Calculated properties

| Crystal | System | Method | Remark | Energy of the heaped or upright form less the flat-lying form [eV] |
|---|---|---|---|---|
| cluster of 5 Ni atoms on the bare monoclinic HfO2(-111) surface | unreacted with the surface | rev-vdW-DF2 | the same calculation in r2SCAN+rVV10 missed its lab check | -0.68 |
| Sn_6 supported on non-terminated Si(100) with a p(2×2) buckled-dimer structure | unreacted with the surface | rev-vdW-DF2 | the same calculation in r2SCAN+rVV10 missed its lab check; a larger cell may hold a lower, longer shape; the flat form isn't level | 0.74 |
| Cu_6 on clean InP(110) | unreacted with the surface | HSE06+D3(BJ)//r2SCAN+rVV10 | the same calculation in r2SCAN+rVV10 missed its lab check; may include a change of the surface itself; an atom lies within the surface; rests on an intact structure that is metastable against reacting with the surface; the program warned about an electronic state; the flat form isn't level | -0.28 |
| ZnO(10-10)-supported Ru_3 (clean surface, wurtzite phase) | unreacted with the surface | GGA-PBEsol | the same calculation in r2SCAN+rVV10 missed its lab check; the flat form isn't level | 0.77 |